{"compound": "ditantalum nitride (Ta₂N)", "space_group": "P3̄1m", "system": "W in solid solution, rich limits from the elemental reference phases or the onset of spontaneous vacancy formation, neglecting secondary compound phases", "method": "RPBE on r²SCAN geometries", "remark": "the same calculation in r2SCAN missed its lab check", "activation energy for Ta-vacancy-mediated diffusion at equilibrium under Ta-rich conditions, referenced to the most stable site [eV]": 5.53, "activation energy for Ta-vacancy-mediated diffusion at equilibrium under N-rich conditions, referenced to the most stable site [eV]": 4.36}
{"compound": "tantalum carbide (TaC)", "space_group": "Fm3̄m", "system": "Co in solid solution, rich limits from the elemental reference phases or the onset of spontaneous vacancy formation, neglecting secondary compound phases", "method": "r2SCAN", "remark": "this method missed its lab check", "activation energy for Ta-vacancy-mediated diffusion at equilibrium under Ta-rich conditions, referenced to the most stable site [eV]": 6.89, "activation energy for C-vacancy-mediated diffusion at equilibrium under Ta-rich conditions, referenced to the most stable site [eV]": 2.84, "activation energy for Ta-vacancy-mediated diffusion at equilibrium under C-rich conditions, referenced to the most stable site [eV]": 6.26, "activation energy for C-vacancy-mediated diffusion at equilibrium under C-rich conditions, referenced to the most stable site [eV]": 4.73}
{"compound": "TaN", "space_group": "P-6m2", "system": "dissolved Cu, rich limits set by the pure elements or spontaneous vacancies, ignoring other compounds", "method": "r2SCAN", "remark": "this method missed its lab check", "activation energy for Ta-vacancy-mediated diffusion at equilibrium under Ta-rich conditions, referenced to the most stable site [eV]": 5.91, "activation energy for Ta-vacancy-mediated diffusion at equilibrium under N-rich conditions, referenced to the most stable site [eV]": 3.26}